{"compound": "cubic perovskite lead hafnate", "method": "DFT-PBE", "bulk modulus [GPa]": 169, "experimental value": "PbHfO3 (orthorhombic perovskite, Pbam): bulk modulus = 142 GPa"}
{"compound": "MnFe4Pd5", "space_group": "P2/m", "system": "on the lattice of MnFe4Ni5", "method": "DFT-PBE", "density of states within about 0.2 eV of the Fermi level [states/eV per atom]": 0.758, "spin polarisation near the Fermi level [%]": 14.91, "largest spin moment on one atom [μB]": 2.653}
{"compound": "AgBi2", "space_group": "I4/mmm", "system": "on the lattice of AgIn2", "method": "DFT-PBEsol", "density of states within about 0.2 eV of the Fermi level [states/eV per atom]": 0.445, "mean Fermi velocity [10⁵ m/s]": 10.85}
{"compound": "PdCo2IrGe2", "space_group": "P-6m2, no. 187", "method": "DFT-PBE", "density [g/cm³]": 11.35, "mean distance to the nearest neighbour [Å]": 2.508, "lattice constant a [Å]": 4.242, "lattice constant c [Å]": 5.275, "mean distance from the Ir site to its 11 nearest neighbours [Å]": 2.667}